First-principles data

## rutile-type RuO$_{2}$(001) surface, 6.2 Å slab
GGA-PBEsol results
density of states within about 0.2 eV of the Fermi energy: 0.573 states/eV per atom

## Ti$_{2}$N$_{2}$O(010) surface in Cmc2$_{1}$, orthorhombic, 12.0 Å slab
DFT-LDA results
remark: doubtful: it includes the strain energy of another functional's geometry
surface energy: 1.56 J m⁻²

## CoPt$_{2}$Ni(110) surface in Pmmm, orthorhombic, 6.4 Å slab
GGA-PBEsol results
density of states within about 0.2 eV of the Fermi energy: 1.279 states/eV per atom
spin polarization near E$_{F}$: -67.90 %
maximum local spin moment: 2.094 μB

## HfZr5N6 in C2/m
GGA-PBE results
density of states within about 0.4 eV of the Fermi energy: 0.331 states/eV per atom